Calculations on a (100)-oriented surface of MgLiCsS₂ [I4̄m2] (thickness t = 4.2 Å) with SCAN+rVV10 (remark: doubtful: it includes the strain energy of another functional's geometry) yield a γ_surf of 0.53 J/m^2.

With rev-vdW-DF2, we obtain for a neutral H interstitial in HfZrGe2O8 [Pm] (24-atom cell, from the pure elements) (remark: doubtful: it includes the strain energy of another functional's geometry) a defect formation enthalpy ΔHf of 1.19 eV.

Calculations on Sn on the Si site (site 1 of 3) in pentatantalum trisilicide [Fmmm] (substitution level 1/12) with DFT (r2SCAN) yield a DOS within ~0.4 eV of EF of 0.340 states/eV per atom.

Calculations on a neutral Pt-on-As antisite defect in PtLaAs [P6₃/mmc] (36-atom supercell, referenced to the pure elements) with DFT (PBEsol) yield a defect formation enthalpy ΔHf of 1.33 eV.

With HISS, we obtain for a (110)-oriented surface of NiRhMo₂ [Pmmm] (thickness t = 11.0 Å) (remark: doubtful: it includes the strain energy of another functional's geometry) a γ_surf of 2.88 J/m^2.

With DFT (r2SCAN), we obtain for AgCo₃Ir₂ [P3m1] a DOS within ~0.2 eV of EF of 0.648 states/eV per atom, a spin polarization ratio near the Fermi energy of -38.68 % and a maximum atom-resolved spin moment of 2.085 μ_B.

Calculations on the (100) surface of Cs2CaCl2I2 [I4/mmm] (13.5 Å film) with DFT (PBEsol) yield an ionization potential (IP) of 5.35 eV.

With PET-OMat-S (machine-learned potential), we obtain for Br on the S site (3-fold site) in Chevrel-phase Mo₃S₄ (substitution level 1/16) a ΔE_sub of -0.11 eV.

With hybrid DFT (HSE06), we obtain for the (010) surface of Sr2CdTeO6 [C2/m] (5.7 Å film) a CBM depth below vacuum of 4.03 eV.

With DFT (r2SCAN), we obtain for a neutral Ga monovacancy (site 2 of 3) in AlGa₂P₃ [P4̄m2] (48-atom supercell, referenced to the pure elements) a defect formation enthalpy ΔHf of 4.90 eV.

Calculations on a neutral P monovacancy (site 5 of 5) in Ba₂P₇Br [P2₁/m] (40-atom supercell, referenced to the pure elements) with DFT (r2SCAN) yield a defect formation enthalpy ΔHf of 1.67 eV.

With DFT (r2SCAN), we obtain for GaPd₃Pt₁₂ [P4/mmm] a DOS within ~0.4 eV of EF of 1.204 states/eV per atom.